Simulation summary

compound	space group	method	cell volume per atom [A^3/atom]
TaMoSi2	R-3m	PET-MAD-S 1.6 (machine-learned potential)	16.2
Mg2Pt4AlGa3	Fmm2	PET-OMAD-S (machine-learned potential)	16.6
SiGe2C	P3m1	r²SCAN+rVV10	17.8
SrBiSeS	R3m	PET-OMat-S (machine-learned potential)	28.9